When cobalt interstitial in amorphous SiO₂ (charge -1, mean over cells' lowest sites) is calculated with DFT (r2SCAN) (remark: this method missed its lab check; a learned potential made the glass), the distance from Co to its nearest atom is 1.87 Å. When Co on Cu's site at the 1/2⟨110⟩ 60° dislocation in Cu in Fm-3m (Burgers vector 1/2⟨110⟩, line along ⟨110⟩, glide plane (111), one defect per 7.6 Å of line) is calculated with DFT-PBEsol, the distance from Co to its nearest atom (at the core) is 2.45 Å, the Löwdin charge of Co (at the core) is -0.04 e, the Hirshfeld moment of Co (at the core) is 1.01 μB, the distance of its best site from the core's centre is 5.4 Å and the excess Voronoi volume of its best site in the clean core is -2.0 %. When cobalt interstitial in amorphous SiOCN with 11% hydrogen (charge +2, mean over cells' lowest sites) is calculated with DFT (r2SCAN) (remark: this method missed its lab check; the glass is a bond-switching model), the distance from Co to its nearest atom is 2.00 Å. When an extra Co atom in amorphous CaMgSi2O6 (charge -1, mean over cells' lowest sites) is calculated with DFT (r2SCAN) (remark: this method missed its lab check; a learned potential made the glass), the distance from Co to its nearest atom is 1.96 Å.